Calculated properties

At the LDA level, SiGe5N8 in Pm (remark: doubtful: it includes the strain energy of another functional's geometry) shows a ΔE_mix vs. P63/m Si3N4 and P63/m Ge3N4 of 9.094 meV per atom. At the PBEsol+D3 level, SiGe2N4 in P2_1/m (remark: doubtful: it includes the strain energy of another functional's geometry) shows a ΔE_mix vs. P63/m Si3N4 and P63/m Ge3N4 of 9.887 meV per atom. At the PBEsol level, Si2GeN4 in P2_1/m shows a ΔE_mix vs. P63/m Si3N4 and P63/m Ge3N4 of 6.821 meV per atom.